Calculations on monoclinic SrCa$_{3}$Ag$_{6}$In$_{2}$ (Pm) with r²SCAN yield a mean distance from Sr to its 16 nearest neighbours of 3.562 Å and a mean distance from Ca to its 16 nearest neighbours of 3.522 Å.
With r²SCAN, we obtain for orthorhombic BaSrMg$_{4}$Au$_{2}$Ag$_{2}$ (Amm2) a mean distance from Sr to its 16 nearest neighbours of 3.660 Å.